DFT results

HSE06 ΔSCF on r²SCAN+rVV10 geometries run on aminated (001)-oriented monoclinic HfO2 with surface densities of 3.8 nm⁻² for bridging NH2 and 3.8 nm⁻² for bridging OH, surface Hf atom (bonded to 5 O and N, and to F of the adsorbate; 1.3 Å below the adsorbate-free surface's top heavy atom) beside reacted NF3 (split into F2N (on N) and F (on Hf)), surface concentration Γ = 0.95 nm⁻² (remark: its lab check passed, but had no case like this; the surface is metastable, as it has a lower form; other products may be lower; less sure for a transition metal in a compound) finished: binding energy offset of the hafnium 4f7/2 photoemission peak from the substrate's own peak = 0.13 eV